Computed values

When the reaction C11H19O2* + H2O → Hthd + OH* at a full inhibitor layer of 2,2,6,6-tetramethyl-3,5-heptanedione (enol) (bound by Hthd + NH2* → C11H19O2* + NH3; 1.7 per nm²) on a-Si3N4 with 4.3 NH2/nm² and 4.3 NH/nm² (1.16 nm² supercell) is calculated with rev-vdW-DF2//r2SCAN+rVV10 (remark: r2SCAN+rVV10 missed its lab check on layers' densities and losses; its edge-sharing tetrahedra may be unusually reactive; one patch of a glass that a learned potential made; the slab has a lower form), the ΔETS (vs. separated reactants) is 0.53 eV and the ΔE_rxn (separated reactants → separated products) is 0.02 eV.
When the reaction [C4H10N]* + Mo(CO)6 → [C4H10N]Mo(CO)5* + CO at a full inhibitor layer of butylamine (bound by BuNH2 → C4H10N* + ½ H2; 5.6 per nm²), less one molecule per cell, on bare TiN(100) (1.78 nm² cell) is calculated with rev-vdW-DF2//r2SCAN+rVV10 (remark: not checked against measurements; from a constrained structure, not a true saddle), the ΔETS (vs. separated reactants) is 1.69 eV and the activation energy Ea referenced to the adsorbed state is 1.72 eV.
We ran HSE06-D3(BJ)//r2SCAN+rVV10 on the reaction O-H* + InCp → O-In* + CpH (InCp = (cyclopentadienyl)indium) at a full inhibitor layer of (dimethylamino)trimethylsilane (bound by SiMe3(NMe2) + H* → SiC3H9* + C2H7N; 2.7 per nm²), less one molecule per cell, on amorphous Al2O3 surface with an OH density of 7.2 nm⁻² (1.11 nm² supercell) (remark: not checked against measurements; one patch of a glass that a learned potential made; the slab has a lower form) and found that its ΔETS (vs. separated reactants) is -0.10 eV, its activation energy Ea referenced to the adsorbed state is 0.89 eV, its ΔETS, inhibited minus uninhibited surface, each at its best site is 0.04 eV, its reaction energy with the products still adsorbed, referenced to the separated reactants is -1.27 eV and its ΔE_rxn (separated reactants → separated products) is -0.60 eV.
When the reaction O-H* + HfCp(NMe2)3 → O-Hf(C5H5)(NMe2)2* + HNMe2 (HfCp(NMe2)3 = (cyclopentadienyl)tris(dimethylamido)hafnium) at a full inhibitor layer of trimethoxy(phenyl)silane (bound by SiPh(OMe)3 + H* → SiC8H11O2* + CH4O; 2.5 per nm²), less one molecule per cell, on amorphous HfO2 surface with an OH density of 6.7 nm⁻² (1.19 nm² supercell) is calculated with HSE06-D3(BJ)//r2SCAN+rVV10 (remark: not checked against measurements; a surface atom is drawn up, over an unknown barrier; an unconfirmed saddle; one patch of a glass that a learned potential made; the reference layer relaxed to a lower form; the top may be a constrained point on the way into the layer), the ΔETS (vs. separated reactants) is 0.37 eV, the activation energy Ea referenced to the adsorbed state is 1.52 eV and the ΔETS, inhibited minus uninhibited surface, each at its best site is 2.12 eV.
We ran optB88-vdW//r2SCAN+rVV10 on the reaction [C2H3O2]* + Ru(PhEt)(Et-chd) → [C2H3O2]Ru(PhEt)* + Et-chd (Ru(PhEt)(Et-chd) = (1-ethyl-1,4-cyclohexadiene)(ethylbenzene)ruthenium) at a full inhibitor layer of acetic acid (bound by AcOH → C2H3O2* + ½ H2; 6.7 per nm²) on bare Cu(111) (1.48 nm² cell) (remark: not checked against measurements; from a constrained structure, not a true saddle; the true top may be higher) and found that its ΔETS (vs. separated reactants) is 1.17 eV and its activation energy Ea referenced to the adsorbed state is 1.94 eV.
We ran r2SCAN+rVV10 on the reaction Hf(NMe2)4 → C8H23HfN4* + H* (by C-H scission; Hf(NMe2)4 = tetrakis(dimethylamido)hafnium) at a full inhibitor layer of aniline (bound by aniline → C6H6N* + H*; 2.7 per nm²) on bare NiSi(010), in the setting Pnma, whose b is the shortest axis (1.13 nm² cell) (remark: not checked against measurements; the slab has a lower form) and found that its ΔETS (vs. separated reactants) is 0.48 eV, its activation energy Ea referenced to the adsorbed state is 1.54 eV, its ΔETS, inhibited minus uninhibited surface, each at its best site is 2.91 eV and its reaction energy with the products still adsorbed, referenced to the separated reactants is -1.00 eV.
We ran rev-vdW-DF2//r2SCAN+rVV10 on the reaction Hf(MeCp)2Me2 → C14H19Hf* + H* (by C-H scission; Hf(MeCp)2Me2 = dimethylbis(methylcyclopentadienyl)hafnium) at a full inhibitor layer of acetylacetone (enol) (bound by Hacac → C5H7O2* + ½ H2; 2.7 per nm²), less one molecule per cell, on bare W(110) (1.48 nm² cell) (remark: not checked against measurements) and found that its ΔETS (vs. separated reactants) is -0.37 eV, its activation energy Ea referenced to the adsorbed state is 0.86 eV, its ΔETS, inhibited minus uninhibited surface, each at its best site is 1.70 eV and its reaction energy with the products still adsorbed, referenced to the separated reactants is -1.43 eV.
We ran r2SCAN+rVV10 on the reaction C4H7O2* + H2O → nPrCOOH + OH* at a full inhibitor layer of butanoic acid (bound by nPrCOOH → C4H7O2* + ½ H2; 6.3 per nm²) on pristine Ru(0001) (1.57 nm² supercell) (remark: this method missed its lab check on layers' densities and losses; the saddle may be that of another motion) and found that its ΔETS (vs. separated reactants) is 0.18 eV.